Task: estimate the DFT-HSE06 result for Hf2Ti3Mn (R-3m).
Answer: DOS near E_F (about ±0.2 eV) 0.870 states/eV per atom, G_VRH 53.91 GPa, Young's modulus (Voigt–Reuss–Hill average) 142.1 GPa, elastic stiffness coefficient c11 222.3 GPa, elastic stiffness coefficient c12 89.75 GPa and elastic stiffness coefficient c13 82.40 GPa

Q: What does DFT-PBEsol give for Sc2ZrN2 (R-3m)?
A: The DOS near E_F (about ±0.2 eV) is 0.445 states/eV per atom, the G_VRH is 48.12 GPa, the Young's modulus (Voigt–Reuss–Hill average) is 129.5 GPa, the elastic stiffness coefficient c11 is 321.9 GPa, the elastic stiffness coefficient c12 is 77.45 GPa and the elastic stiffness coefficient c13 is 53.26 GPa.